compound; space group; theory; remark; result
aluminum gallium sulfide (AlGa₃S₆); No. 1; DFT-HSE06; -; calculated E_gap 3.1 eV
SrTiIrGa intermetallic; No. 216; DFT-PBEsol; -; B0 118 GPa
Ca2NiPdIn4; Amm2; DFT-r2SCAN; without LO-TO splitting; highest-frequency Γ mode without LO–TO splitting 192 cm^-1
PbSbTe₃; No. 11; DFT-HSE06; -; calculated E_gap 0.0 eV